Computed values

Calculations on diffusion of the Rh vacancy along the Σ5 (310)[001] symmetric tilt grain boundary in CsCl-type RhAl with PBEsol (remark: not checked against measurements) yield a defect segregation energy with respect to bulk RhAl (negative = bound) of -0.26 eV.